First-principles data

We ran DFT-HSE06 on Cu 2p3/2 in theta-Al2Cu and found that its E_B referred to the Fermi level is 931.67 eV.